Simulation summary

Q: What does a collision-limit estimate on PBE0-D3(BJ) give for the gas-phase reaction Si(allyl)F3 → SiF3 + allyl (remark: not checked against measurements)?
A: The log₁₀ of the upper-bound high-pressure-limit rate coefficient in s⁻¹ at 200 °C is -18.1, the log₁₀ of the upper-bound high-pressure-limit rate coefficient in s⁻¹ at 300 °C is -11.7 and the log₁₀ of the upper-bound high-pressure-limit rate coefficient in s⁻¹ at 400 °C is -7.2.

Task: estimate the r²SCAN+rVV10 result for a C atom (in C6H18N3Sn; bonded to 3 H and N; one of 6 alike) of reacted Sn(NMe2)4 (split into C6H18N3Sn (on Ru) and C2H7N (with H from the slab, with no bond to the surface)) on Ru(0001) with one fcc-bound H atom per top-layer Ru atom (coverage 0.99 per nm²) (remark: other products may be lower).
Answer: shortest C–H bond length 1.09 angstrom, largest bonded C–H distance 1.10 angstrom, length of the C–N bond 1.44 angstrom and height above the topmost non-hydrogen atom of the adsorbate-free surface 5.5 angstrom

Q: What does ωB97M-V//r²SCAN+rVV10 give for the reaction Al(OCH3)* + F* + CH3OH(g) → Al(OCH3)2* + HF(g) at a top Al atom (originally bonded to 2 O and 2 F) on amorphous Al2O3 with 7.2 F per nm² (1.11 nm² cell) (remark: not checked against measurements; one patch of a glass that a learned potential made; the surface is metastable, as it has a lower form)?
A: The energy of reaction for ligand uptake is 0.52 eV.

Q: What does HSE06-D3(BJ)//r²SCAN+rVV10 give for the etch step (*O)3HfF + HF(g) + H2O(g) → (*O)2HfF2···*OH + H2O(g) (HF adding across the Hf-O back bond, with H2O as the proton's relay; Hf in place of the reacting Si atom) on α-cristobalite SiO2(101) with 4.9 single silanols per nm² (1.63 nm² cell) (remark: not checked against measurements)?
A: The reaction energy from separated reactants to separated products is -0.89 eV, the reaction energy from separated reactants to separated products at the most favorable site found is -1.23 eV and the ΔE (separated reactants → adsorbed products) is -1.72 eV.